Simulation summary

When RuPt2RhAl2 in P-4m2 is calculated with DFT (PBEsol) (remark: doubtful: the cell is unstable against strain in DFT), the c11 is 155.3 GPa, the c12 is 192.1 GPa, the c13 is 176.9 GPa, the c33 is 218.8 GPa and the c44 is 12.50 GPa.
When HfVAl in No. 129 is calculated with DFT (PBEsol) (remark: doubtful: the cell is unstable against strain in DFT), the c11 is 135.4 GPa, the c12 is 167.0 GPa, the c13 is 102.6 GPa, the c33 is 233.0 GPa and the c44 is 81.69 GPa.